First-principles data

At the r2SCAN+rVV10 level, the reaction O-SiMe3* + HfCl4 → O-HfCl3* + SiMe3Cl (inhibitor's displacement; following O-H* + SiMe3(NMe2) → O-SiMe3* + HNMe2; the grafted Si is bonded to one O of the surface) on α-cristobalite SiO₂(101) surface with a single-silanol density of 4.9 nm⁻² (slab model with a 1.63 nm² lateral cell) shows a Bader net atomic charge on the reacting O atom, transition state of -1.55 e, a Bader net atomic charge on the reacting Si atom, transition state of 2.81 e, a Bader net atomic charge on the reacting Hf atom, transition state of 2.56 e and a Bader net atomic charge on the reacting Cl atom, transition state of -0.65 e.